DFT results

According to DFT-HSE06, a (11-20)-oriented surface of ordered Mg0.25Zn0.75O (space group P3m1) (8.1 Å thick film) has an ionisation energy of 6.97 eV.

According to DFT-PBE, a (0001)-oriented surface of low quartz (silica) (7.3 Å thick film) has an ionisation energy of 8.43 eV. In experiments on SiO2 (amorphous), the ionisation energy is 9.4 eV.

At the AM05 level, a (11-20)-oriented surface of 2H-AuAlO2 (space group P63/mmc) (5.9 Å thick film) shows an ionisation energy of 5.46 eV.

According to DFT-PBE, a (11-20)-oriented surface of InAlCTe (space group R3m) (3.6 Å thick film) has an ionisation energy of 4.94 eV.

At the DFT-PBEsol level, a (11-20)-oriented surface of In3NPAs (space group P3m1) (4.0 Å thick film) shows an ionisation energy of 5.36 eV.

According to DFT-PBEsol, a (110)-oriented surface of MgAgAs-type LuNiSb (4.4 Å thick film) has an ionisation energy of 3.57 eV.

According to HSE06@PBE, a (11-20)-oriented surface of ordered AlAs0.5Sb0.5 (space group R3m) (8.5 Å thick film) has an ionisation energy of 5.37 eV.

According to DFT-PBE, the (11-20) surface of AlBN2 (space group P3m1) (8.6 Å film) has an ionisation energy of 5.13 eV.

According to DFT-PBE, the (11-20) surface of ScZnInO4 (space group R3m) (6.9 Å film) has an ionisation energy of 5.48 eV.

According to DFT (LDA), a (110)-oriented film of mercury selenide (HgSe) (approximately 9 Å thick, with Te on the outermost Se sites) has an ionisation energy of 4.91 eV.

At the r2SCAN+D3(BJ) level, an isolated sheet of ordered ZrS0.5Se1.5 (space group Cm) (layer count 3) (remark: doubtful) shows an ionisation energy of 6.00 eV.

According to DFT-PBEsol, a (100)-oriented surface of CsAuO (space group Cmcm) (5.8 Å thick film) has an ionisation energy of 2.70 eV.

At the DFT-PBEsol level, a (001)-oriented surface of clinopyroxene magnesium metagermanate (10.2 Å thick film) shows an ionisation energy of 6.34 eV.

At the HSE06@PBE level, a sheet of MoSeTe (space group P3m1) (4 layers) (remark: doubtful) shows an ionisation energy of 5.63 eV.

At the DFT-PBEsol level, a (11-20)-oriented surface of ordered Na0.5Li0.5Cl (space group R-3m) (7.5 Å thick film) shows an ionisation energy of 6.55 eV.

According to DFT (LDA), an isolated sheet of ordered TiS1.5Se0.5 (space group Cm) (layer count 2) (remark: doubtful) has an ionisation energy of 6.08 eV.